compound & symmetry & method & result \\
\hline
BaPtZn2Ge & I4mm & PET-OMat-S (machine-learned potential) & incompressibility 61 GPa \\
ordered RbSr$_{0.5}$Ca$_{0.5}$As & P-4m2, #115 & evGW@r2SCAN & computed E$_g$ 2.32 eV \\
Lu$_2$Ba$_3$Se$_6$ & I4/mmm, #139 & HSE06 hybrid DFT & computed E$_g$ 2.00 eV \\
SnCu$_2$ZnTe$_3$Se & Cm, #8 & HSE06 hybrid DFT & heat of formation -0.39 eV atom⁻¹ \\